monoclinic HfO2 (space group P21/c), C on O's site next to Mg on Hf's site, charge -1, spin 1/2, on the O site with 3 Hf at a mean 2.08 Å, about C1 symmetry
functional: PBEsol on HSE06 geometries
remark: this charge is never the stable one
combined contribution of all carbon atoms to the net spin magnetisation: 0.59 electrons
combined contribution of all hafnium atoms to the net spin magnetisation: 0.12 electrons
combined contribution of all magnesium atoms to the net spin magnetisation: 0.01 electrons
combined contribution of all oxygen atoms to the net spin magnetisation: 0.28 electrons

4H-SiC(0001) surface with 1 ML OH (one per outermost Si atom), ordered monolayer of the silanetriol C12H12O3Si (O-H* + R-Si(OH)3 → O-Si(OH)2R* + H2O, R = biphenyl-4-yl)
functional: BEEF-vdW on rev-vdW-DF2 geometries
remark: not checked against measurements; on the hexagonally stacked one of this polytype's two terraces; the silanes aren't cross-linked; a small difference, which magnifies errors
ΔE per added molecule (3.49 → 4.07 molecules/nm², ΔE < 0 favorable): 1.7 eV

Ge (space group Fd-3m), ordered alloy with P on 1 of 16 Ge sites, neutral Ge15P cell of symmetry R3m, in tension along [111], other stresses relaxed
functional: DFT (r2SCAN)
shortest Ge–P bond length at peak stress among bonds present in the unstrained crystal: 2.42 Å
maximum Ge–P bond length at peak stress (bonds as defined in the unstrained crystal): 3.19 Å
minimum Ge–Ge distance at maximum stress among atoms that are neighbors in the unstrained crystal: 2.44 Å
maximum Ge-Ge distance at maximum stress among pairs that are neighbors at zero strain: 2.84 Å

gaseous GeCl3(NEt2), name: trichloro(diethylamino)germane
functional: G0W0@ωB97X-D3(BJ)//ωB97X-D3(BJ)
binding energy of the occupied level numbered 13 from the HOMO, degenerate sets counted once: 16.5 eV
binding energy of the occupied level numbered 14 from the HOMO, degenerate sets counted once: 16.6 eV
binding energy of the occupied level numbered 15 from the HOMO, degenerate sets counted once: 18.1 eV
binding energy of the occupied level numbered 16 from the HOMO, degenerate sets counted once: 19.6 eV

monoclinic ZrO2 (space group P21/c), Si on Zr's site next to a vacancy of O, charge -1, spin 1/2, on the O site with 3 Zr at a mean 2.09 Å, about C1 symmetry, nucleus: Zr with 6 O at 2.03 to 2.31 Å and 1 Si at 2.77 Å, 2.77 Å from the atom with the most spin
functional: r2SCAN on HSE06 geometries
remark: the isotropic part is numerically unsure by about 3 MHz; the isotropic part lacks core polarization; in a test radical the isotropic part was over 25% off the all-electron value
isotropic hyperfine parameter a for zirconium-91: -15.8 MHz

amorphous ternary oxide containing indium and gallium in a mole ratio of 1 to 5, Ga atom (bonded to 4 O; 3.77 Å from the defect) at interstitial H (charge -1; as H on metal; nearest metals Ga at 1.5 Å, Ga at 2.3 Å, Ga at 2.9 Å, Ga at 3.3 Å and In at 3.4 Å)
functional: DFT (r2SCAN)
remark: such values missed their lab check; a learned potential made the glass; usually not the lowest form at this charge
⁷¹Ga NMR quadrupolar coupling parameter C_Q: 19.1 MHz
EFG asymmetry parameter η: 0.40

amorphous InGaZnO4 with 6.9 OH/nm², band of the bend of OH bonded to Ga and In (the lower in wavenumber of 2 such; one mode per cell) at the reacting site after the step O-SiH2(NHtBu)* + H2O → O-SiH2(OH)* + tBuNH2 (earlier: SiH2(NHtBu)2 binds at O-H and loses NHtBu as tBuNH2), 1.2 nm² cell
functional: DFT-PBEsol
remark: not checked against measurements; one small patch, and a learned potential made the glass; the product may have lower forms; rough, from few k-points
IR intensity per cell summed over both in-plane directions: 53 km/mol

clean nickel (111) surface, ordered monolayer of the carboxylic acid C9H18O2 (R-COOH → RCOO* + ½ H2, R = octyl), 5.5 molecules per nm², 2 per cell
functional: rev-vdW-DF2
remark: this kind of calculation missed its lab check; such tilts were far too large
average tilt of the tails away from the perpendicular to the surface: 22.5 °

amorphous In-Ga oxide (In:Ga = 1:2), O atom (bonded to 3 Ga; to 1 In and 3 Ga without the defect; 2.48 Å from the defect) at an O vacancy holding two H (charge 0; as two H on metals; the missing O was bonded to 3 Ga; nearest metals Ga at 1.9 Å, Ga at 2.3 Å, Ga at 2.7 Å, Ga at 3.0 Å and Ga at 3.3 Å)
functional: LAK on r2SCAN geometries
remark: such values missed their lab check; a learned potential made the glass; includes a lasting rearrangement of the glass
¹⁷O quadrupolar coupling constant C_Q: 4.07 MHz

clean gold (111) surface, ordered monolayer of the phosphonic acid C2H7O3P (R-PO(OH)2 → RPO3H* + ½ H2, R = ethyl), 3.43 molecules per nm², 1 per cell
functional: r2SCAN+rVV10 on rev-vdW-DF2 geometries
remark: this kind of calculation missed its lab check; such changes were mostly too negative; without the herringbone reconstruction
coating-induced work function change: -0.72 eV

solid Cu(C5H2F7N2)2 (C5H2F7N2 has SMILES N=C(C(F)=C([NH-])C(F)(F)F)C(F)(F)F), molecular crystal, space group P-1, 4 formula units per primitive cell
functional: rev-vdW-DF2
remark: this method missed its lab check on differences between like compounds; probably too high, as the crystal has no thermal expansion or disorder
S_gas − S_solid at 298 K and 1 bar: 242 J/(mol K)

amorphous gallium zinc oxide (1:1 Ga:Zn) with one O replaced by N, mean over sites, Fermi level at the conduction band minimum, against ½N2 and ½O2
functional: hybrid DFT (HSE06)
remark: a learned potential made the glass; not checked against measurements, and a related check on crystals missed; a single hole may be bound too weakly
ΔE_f (charge 0): 4.62 eV

(101) surface of α-cristobalite SiO2 with 4.9 Q³ silanols per nm², reaction O-AlCl2* + H2 → O-AlHCl* + HCl (co-reactant's ligand exchange; following O-H* + AlCl3 → O-AlCl2* + HCl; the grafted Al is bonded to one O and one OH of the surface), 1.63 nm² cell
functional: HSE06-D3(BJ)//r2SCAN+rVV10
energy of the slab's lowest unoccupied state relative to the vacuum level after reaction and removal of any gas-phase product: -1.58 eV

TaSi2 (space group P6222), Fe_i migration
functional: DFT (r2SCAN)
iron Bader net charge in the minimum-energy state: -1.67 e
local magnetic moment on Fe in the most stable configuration: 0.9 μB
relaxation volume in the lowest-energy state: 13.7 Å3
nearest iron-silicon separation in the lowest-energy state: 2.11 Å
nearest iron-tantalum separation in the lowest-energy state: 2.67 Å

amorphous Ta2O5 sandwiched between TiN(001) electrodes with 5.2 additional O atoms/nm², interstitial H (2.4 Å into the amorphous Ta2O5 from the electrode's outer plane; nearest its centre are H at 0.0 Å, O at 1.0 Å and O at 2.3 Å) in a stack
functional: PBEsol on r2SCAN geometries
remark: atoms' shifts narrowly missed their lab check; one small model of the interface
defect-induced N 1s core-level binding-energy shift without final-state effects, for an individual atom 3.1 Å from the defect centre: 0.07 eV
defect-induced O 1s core-level binding-energy shift without final-state effects, for an individual atom 3.1 Å from the defect centre: -0.01 eV
mean defect-induced chemical shift of the oxygen 1s binding energy (initial state, 3 atoms at 3.2 Å from the defect centre): 0.02 eV
defect-induced Ti 2p core-level binding-energy shift without final-state effects, for an individual atom 3.2 Å from the defect centre: 0.04 eV
defect-induced O 1s core-level binding-energy shift without final-state effects, for an individual atom 3.4 Å from the defect centre: 0.02 eV
defect-induced O 1s core-level binding-energy shift without final-state effects, for an individual atom 3.5 Å from the defect centre: 0.21 eV

isolated Au adatom on Al(111) under 3% biaxial compressive strain
functional: transition-state theory on RPBE with r2SCAN+rVV10's prefactor
remark: not checked against measurements; the prefactor is assumed, and may be tenfold off
exchange rate per path with a surface atom at 25 °C: 440 s⁻¹
exchange rate per path with a surface atom at 100 °C: 35000 s⁻¹
exchange rate per path with a surface atom at 250 °C: 5.2e+06 s⁻¹
exchange rate per path with a surface atom at 400 °C: 8.2e+07 s⁻¹

wurtzite AlN (space group P63mc), Ca on Al's site next to Ti on Al's site, charge +1, spin 1/2, about C1 symmetry, nucleus: Al with 4 N at 1.86 to 1.94 Å, 1.94 Å from the atom with the most spin
functional: PBEsol on HSE06 geometries
remark: the isotropic part lacks core polarization
²⁷Al isotropic hyperfine coupling constant: -15.0 MHz
axial part b of the aluminum-27 hyperfine interaction (A∥ = A_iso + 2b): 0.61 MHz

β-Si3N4(0001) with 6.0 NH2 and 6.0 NH per nm², band of the C-C stretch of CH2 bonded to C and Si (mixed with the rock of CH3 bonded to C; the higher in wavenumber of 2 such; one mode per cell) at the reacting site after the step N-H* + Si(nPr)Cl3 → N-Si(nPr)Cl2* + HCl, 1.5 nm² cell
functional: DFT-PBEsol
remark: such values missed their lab check in r2SCAN+rVV10; the product may have lower forms
harm. freq.: 1067 cm^-1

vapor-phase exchange reaction [Rh(acac)(cod)] + SiH2I2 → [Rh(cod)I] + SiH2IOC(CH3)(CHC(CH3)(O)), acac: acetylacetonate, cod: 1,5-cyclooctadiene
functional: r2SCAN-D4//ωB97X-D3(BJ)
remark: not checked against measurements
enthalpy change of the reaction at 298 K: 31.3 kJ mol⁻¹

surface-fluorinated α-Al2O3(0001), 15.3 F nm⁻², ligand transfer F* + CH3COCl → Cl* + CH3COF, which hands Cl to a top Al atom (originally bonded to 3 O and 3 F), 1.37 nm² cell
functional: ωB97M-V//r2SCAN+rVV10
remark: r2SCAN+rVV10 missed its lab check on barriers; a higher saddle may lie on the way; a surface atom is also pulled from its site; the product has a lower form; the products lie above the transition state; the saddle covers only part of the step
overall barrier height with desorption, max(E_j − E_i) for state j after state i: 2.82 eV

amorphous ternary oxide containing indium and zinc in a mole ratio of 1 to 2, O atom (bonded to 1 In and 4 Zn; 3.35 Å from the defect) at an O vacancy holding one H (charge -1; as H on metal; the missing O was bonded to 4 Zn; nearest metals Zn at 1.7 Å, Zn at 1.7 Å, Zn at 1.9 Å, Zn at 2.3 Å and Zn at 3.2 Å)
functional: DFT (r2SCAN)
remark: not checked against measurements; a learned potential made the glass; it may ionize in a larger cell; metals trap two of the electrons, and in HSE06 such forms are almost never as stable as charge +1; without the cell's charged background, about 0.2 eV higher per unit of positive charge; with the core hole its sign may differ
O 1s binding energy shift in the initial-state approximation, relative to the O mean in the pristine film: 0.20 eV
initial-state O 1s core-level shift (CLS) from the same atom's binding energy in the pristine structure: 0.06 eV

hydrogen interstitial near the interface between monoclinic ZrO2(001) and amorphous SiO2, 0.7 Å into the amorphous SiO2 from interface 1, bonded to 1 O at charge +1, bonded to 1 Si at charge -1
functional: HISS
remark: one site in one model; its depth differs with its charge; the same calculation in HSE06 missed its lab check
defect level (+1/-1) measured from the valence band edge of monoclinic ZrO2: 4.99 eV

CuAl (space group C2/m), F at a vacancy of Cu near Cu on Al's site, replacing one 2d Al atom, cell with β = 125°
functional: RPBE
remark: not checked against measurements
formation energy relative to that of off-center F on Al's site, at the 2d Al site: -0.62 eV

an intermediate of the gas-phase ligand exchange B(CH2CH3)(CH3)2 + Zn(C2H5)2 → B(CH2CH3)2(CH3) + Zn(C2H5)(CH3), singlet, with both the old and the new bonds
functional: PW6B95-D3(BJ)//ωB97X-D3(BJ)
remark: not checked against measurements
relative enthalpy ΔH at 298 K (isolated reactants taken as zero): -3.7 kJ mol⁻¹

zinc blende GaP (space group F-43m), pair made of Mg replacing Ga and Mg replacing Ga (Mg_Ga–Mg_Ga), charge -1, spin 1/2, about C2v symmetry, nucleus: P with 2 Ga at 2.30 to 2.31 Å and 2 Mg at 2.49 to 2.50 Å, with the most spin
functional: hybrid DFT (HSE06)
remark: probably depends on the cell's size; the isotropic part lacks core polarization
smallest-magnitude principal value of the ³¹P hyperfine tensor: -70.6 MHz
median-magnitude eigenvalue of A(³¹P): -73.1 MHz
largest-magnitude principal value of the ³¹P hyperfine tensor: 311 MHz

a-InGaZnO (In:Ga:Zn = 1:2:1), Ga atom (with a share of the trapped electrons; neighbours O at 1.83, 1.83 and 1.96 Å; nearest metal In at 2.63 Å; 1.67 Å from the defect) at an O vacancy with one H 3.9 Å away (charge -1; as H on metal; the missing O was bonded to 1 In and 2 Ga; the metals nearest to the vacant site are In at 1.4 Å, Ga at 1.7 Å, Zn at 2.2 Å, Ga at 2.8 Å and Zn at 3.6 Å)
functional: LAK on r2SCAN geometries
remark: such values missed their lab check; a learned potential made the glass; metals trap two of the electrons, and in HSE06 such forms are almost never as stable as charge +1
⁷¹Ga NMR quadrupolar coupling parameter C_Q: 21.7 MHz
EFG asymmetry parameter η: 0.50

half-monolayer (2×1) phase of O in triply coordinated sites on Mo(110), Si atom (in C8H21N2Si; bonded to H and 2 N, and to O of the surface) of reacted SiH2(NEt2)2 (split into C8H21N2Si (on O) and H (on Mo)), coverage 0.55 per nm²
functional: PBEsol ΔSCF on r2SCAN+rVV10 geometries
remark: its lab check passed, but had no case like this; other products may be lower
Si 2p3/2 BE (vs. E_F, one-point calibration to experiment): 101.12 eV

MoSi2 (space group I4/mmm), vacancy-mediated Mn diffusion, on Mo's site, paired with a vacancy of Mo
functional: PBEsol on r2SCAN geometries
transition-state manganese magnetic moment: 0 μB

cyclo-C(CH2CH3)(O)CHCHCHCH adsorption structure on Ir(100)
functional: rev-vdW-DF2
remark: this method missed its lab check
formation energy relative to CH4(g), H2O(g) and H2(g): 4.89 eV

one N2 molecule on free-standing graphene with a divacancy whose 4 rim atoms are replaced by N, dissociated and chemisorbed
functional: r2SCAN+rVV10
remark: one such state, which may not be the lowest
total spin magnetic moment: 0.00 μB

La atom dissolved interstitially in amorphous WO3, Fermi level at mid-gap
functional: DFT (r2SCAN)
remark: not checked against measurements; a learned potential made the glass
energetically favored charge state: 3 e

amorphous ternary oxide containing gallium and zinc in a mole ratio of 5 to 1, Ga atom (bonded to 4 O at 1.80 to 1.89 Å) (the 3rd highest in coupling of 3 such), defect-free, quenched sample 5
functional: LAK on r2SCAN geometries
remark: such values missed their lab check; a learned potential made the glass
⁷¹Ga NMR quadrupolar coupling parameter C_Q: -30.9 MHz